Computed values

CoAl (cobalt monoaluminide) (R-3m), (10-10) slab, 5.4 Å film
functional: DFT-PBEsol
surface energy σ: 1.96 J/m²

silver indium gallium selenide Ag2InGaSe4 (I-4)
functional: DFT (r2SCAN)
cell volume per atom: 26.5 A^3/atom

intermetallic CaLaIn2 (I4/mmm)
functional: PET-OMat-S (machine-learned potential)
bulk modulus: 41 GPa

Bi3Sb3Se4Te5 (Cm), ultrathin sheet, 1 layer
functional: optB88-vdW
remark: doubtful
electron affinity: 4.51 eV